First-principles data

compound & space group & case & functional & remark & valence band maximum below the vacuum level [eV] \\
\hline
Br$_{4}$CaRb$_{2}$ & C2/m & (001) slab, thickness t = 8.1 Å & HSE06 & - & 6.36 \\
Ga$_{2}$SnTe & I$\bar{4}$2d & (110) slab, thickness t = 13.1 Å & HLE16 & - & 5.46 \\
WTiO4 & P21 & (001) surface, 15.2 Å film & r²SCAN-L & - & 6.00 \\
4H-I$_{2}$Pb & P6$_{3}$mc & free-standing 2D crystal, 3L & LDA & - & 6.48 \\
Ge$_{2}$Sn & Imma & (001) slab, 6.0 Å thick hydrogen-passivated film & HSEsol & doubtful: this k-mesh is coarse for a metal & 4.79 \\
Pb3S2Se & P21/m & (010) surface, 9.0 Å film & r2SCAN & doubtful: the cells may differ in a second way, such as a distortion that only some of them made, so their differences needn't come from the stated change & 4.61 \\
GdO$_{2}$ & C2/m & (010) slab, thickness t = 3.9 Å & PBEsol & - & 4.61 \\
MnO$_{2}$ & Fd$\bar{3}$m & (001) slab, thickness t = 6.0 Å & r2SCAN & not the ground state & 6.24 \\
Br$_{6}$CdSbTl & P312 & (11$\bar{2}$0) slab, thickness t = 7.1 Å & r2SCAN & - & 7.05 \\
AgCdInS$_{3}$ & Cm & (010) slab, thickness t = 4.1 Å & EV93 & - & 5.27 \\
O$_{3}$Sr & Aea2 & (100) slab, thickness t = 17.6 Å & PBEsol & - & 4.08 \\
ordered MoS$_{1.25}$Se$_{0.5}$Te$_{0.25}$ & - & Sb$_{Se}$ (site 2 of 2) in a sheet, 1-in-8 replacement & PBEsol & doubtful & 5.11 \\
S$_{2}$Sb & C2/m & free-standing 2D crystal, 2L & rVV10 & doubtful & 5.32 \\
AsGaNa & C2/m & (001) slab, thickness t = 14.2 Å & rVV10 & - & 3.20 \\
AuBr$_{4}$Cl$_{2}$Cs$_{2}$Cu & I4/mmm & (100) slab, thickness t = 7.5 Å & HSE06 & - & 6.66 \\
wurtzite-derived Mg$_{2}$N$_{3}$Sb & - & (100) slab, thickness t = 15.4 Å & LDA & - & 5.25 \\